Simulation summary

## layered LiRhO2(0001) slab in #166, top layer half a layer of Li, then O
r²SCAN results
surface energy: 0.92 J/m2

## Zr5GaSn3(10-11) slab in #193, top layer half a layer of Zr2Ga, then Sn
r²SCAN results
surface energy: 1.76 J/m2

## Ba2GaSnAs(001) slab in #11, top layer Ba, then Sn
r²SCAN+rVV10 results
surface energy: 0.59 J/m2

## C15 Laves phase BaPd2(111) slab, top layer half a layer of Pd, then Ba
r²SCAN results
surface energy: 0.83 J/m2

## Y2Mg3Ag2(31-1) slab in #12, top layer Ag, then Y
r²SCAN results
surface energy: 1.00 J/m2

## La3Cu2Sn2(011) slab in #71, top layer half a layer of La, then Sn
r²SCAN results
surface energy: 1.24 J/m2

## petedunnite (CaZnSi2O6), (010)-oriented surface, top layer half a layer of O, then Ca
r²SCAN results
surface energy: 0.95 J/m2

## PdCrSbO6(100) slab in #102, top layer 3 O, then PdCrSb
r²SCAN+U results
surface energy: 1.42 J/m2

## PZT 50/50(11-20) slab in #160, top layer O, then half a layer of O and Pb2ZrTiO2
r²SCAN results
surface energy: 0.88 J/m2

## Ga(SO4)F(001) slab in #15, top layer half a layer of Ga, then O
r²SCAN results
surface energy: 0.75 J/m2

## BaInP(001) slab in #62, top layer In, then Ba
r²SCAN+rVV10 results
surface energy: 0.68 J/m2

## Ca2Cu(101) slab in #62, top layer Ca, then Ca and Ca
r²SCAN+rVV10 results
surface energy: 0.61 J/m2

## Mn3Ge5(001) slab in #118, top layer half a layer of MnGe2, then Mn
r²SCAN results
surface energy: 1.01 J/m2

## Sr2In3Bi3(112) slab in #47, top layer In, then Sr2InBi3
r²SCAN+rVV10 results
surface energy: 0.52 J/m2

## SrMn(SeO3)2(001) slab in #14, top layer MnSeO, then half a layer of O, half a layer of O and O
r²SCAN+U results
surface energy: 0.41 J/m2

## Sc5As2Se in Pnma, (011) surface, ending in As over Sc
r²SCAN results
surface energy: 0.93 J/m2

## Y6OsI10(010) slab in #2, top layer I, then I and YI
r²SCAN+rVV10 results
surface energy: 0.17 J/m2

## LaMnSiN(001) slab in #129, top layer N, then La
r²SCAN results
surface energy: 1.04 J/m2

## calcium molybdate(101) slab in #141, top layer Ca, then 2 O
r²SCAN results
surface energy: 0.54 J/m2

## 1T'-tantalum ditelluride(40-1) slab, top layer Te, then Te, TaTe and Ta
r²SCAN+rVV10 results
surface energy: 0.40 J/m2

## ordered ZnSe0.8S0.2(11-20) slab in #160, top layer Zn5Se4S, then Zn5Se4S
r²SCAN results
surface energy: 0.43 J/m2

## TlBaVO4(101) slab in #62, top layer 2 O, then Tl
r²SCAN results
surface energy: 0.35 J/m2

## monoclinic strontium aluminate(100) slab, top layer O, then 2 O
r²SCAN results
surface energy: 1.62 J/m2

## Sr3Tl5(110) slab in #63, top layer half a layer of Tl, then Tl
r²SCAN results
surface energy: 0.55 J/m2

## Ta3Ga2(211) slab in #127, top layer half a layer of Ta, then Ta and 2 Ga
r²SCAN results
surface energy: 2.42 J/m2

## CrGeSbO6(100) slab in #102, top layer 3 O, then CrGeSb
r²SCAN+U results
surface energy: 1.49 J/m2

## rhombohedral cesium germanium bromide(11-20) slab in #160, top layer Br, then CsGeBr
r²SCAN+rVV10 results
surface energy: 0.18 J/m2

## SrYAgTe3(011) slab in #63, top layer Ag, then Te
r²SCAN+rVV10 results
surface energy: 0.52 J/m2

## Y3Ni4B4C3 in I4/mmm, (101) surface, ending in half a plane of Y over Ni, B, C and Y
r²SCAN results
surface energy: 2.25 J/m2

## CaIrIn2Ga2(001) slab in #51, top layer Ca, then 2 In
r²SCAN results
surface energy: 0.92 J/m2

## NaPrTiO4(001) slab in #129, top layer Na, then O
r²SCAN results
surface energy: 0.45 J/m2

## SmZnTl(11-21) slab in #194, top layer half a layer of Sm, then ZnTl
r²SCAN results
surface energy: 1.16 J/m2